Simulation summary

crystal; symmetry; system; method; result
zirconium disulphide (ZrS2); -; ultrathin sheet, +1.2% uniaxial strain in its plane, at right angles to a shortest lattice vector; DFT (LDA); "energy relative to the unstrained cell 1.335 meV/atom; uniaxial stress, positive in tension 0.947 N/m"
Al1 In1 N2; I-42d; +3.6% biaxial strain in the (001) plane, other dimensions held; MACE-MPA-0+D3(BJ) (machine-learned potential); "energy relative to the unstrained cell 32.93 meV/atom; mean in-plane stress, positive in tension 10.52 GPa"
Cu2 In1 O4 Sc1; P2/m; +1% biaxial strain in the (001) plane, other dimensions held; DFT-PBE; "energy relative to the unstrained cell 1.777 meV/atom; mean in-plane stress, positive in tension 2.329 GPa"
TiSnS4; Imma; +1% uniaxial strain along [010], other dimensions held; DFT (LDA); "energy relative to the unstrained cell 0.471 meV/atom; uniaxial stress, positive in tension 0.743 GPa"
Au2 Br5 Cl1 Cs2; Fmm2; +3% biaxial strain in the (001) plane, other dimensions held; PET-OMat-S (machine-learned potential); "energy relative to the unstrained cell 4.355 meV/atom; mean in-plane stress, positive in tension 0.556 GPa"
scheelite zirconium orthogermanate; -; +2.25% uniaxial strain along [001]; rigid-ion Morse (force field); "energy relative to the unstrained cell 5.075 meV/atom; uniaxial stress, positive in tension 6.550 GPa"
Pb2SnSe2Te; I4mm; -2.25% uniaxial strain along [100]; PET-MAD-S 1.6 (machine-learned potential); "energy relative to the unstrained cell 1.973 meV/atom; uniaxial stress, positive in tension -0.894 GPa"
ScNbC2; R-3m; +0.5% biaxial strain in the (0001) plane; SevenNet-0 (machine-learned potential); "energy relative to the unstrained cell 0.702 meV/atom; mean in-plane stress, positive in tension 1.818 GPa"
Hg2 Se1 Te1; P-4m2; -1.5% uniaxial strain along [001]; DFT-PBE; "energy relative to the unstrained cell 0.473 meV/atom; uniaxial stress, positive in tension -0.261 GPa"
2H-WSe2; P63/mmc; -0.8% biaxial strain in the (0001) plane; PBE+D3(BJ); "energy relative to the unstrained cell 1.952 meV/atom; mean in-plane stress, positive in tension -1.925 GPa"
Cd2 Mg1 O6 Zn3; Cm; +1% biaxial strain in the (100) plane; SevenNet-l3i5 (machine-learned potential); "energy relative to the unstrained cell 1.157 meV/atom; mean in-plane stress, positive in tension 1.346 GPa"
O6 Pb2 Sb1 Sc1; P4/mmm; -3% uniaxial strain along [110]; MACE-MPA-0 (machine-learned potential); "energy relative to the unstrained cell 9.252 meV/atom; uniaxial stress, positive in tension -7.447 GPa"
Br1 Cl1 Cs2 I4 Sn1; I4mm; +3% biaxial strain in the (001) plane, other dimensions held; PET-OMat-S+D3(BJ) (machine-learned potential); "energy relative to the unstrained cell 5.139 meV/atom; mean in-plane stress, positive in tension 0.611 GPa"
Ag1 La1 O7 Ta2; I-4m2; -3% uniaxial strain along [110], other dimensions held; DFT-PBEsol; "energy relative to the unstrained cell 9.495 meV/atom; uniaxial stress, positive in tension -7.130 GPa"
Fe4 Ni2 Pd1 Pt1; Pmm2; -1.5% biaxial strain in the (100) plane; PET-OMat-S (machine-learned potential); "energy relative to the unstrained cell 3.366 meV/atom; mean in-plane stress, positive in tension -2.989 GPa"
O8 Si1 Sn1 Zr2; I-4m2; +2% biaxial strain in the (001) plane, other dimensions held; CHGNet 0.3.0+D3(BJ) (machine-learned potential); "energy relative to the unstrained cell 10.98 meV/atom; mean in-plane stress, positive in tension 6.854 GPa"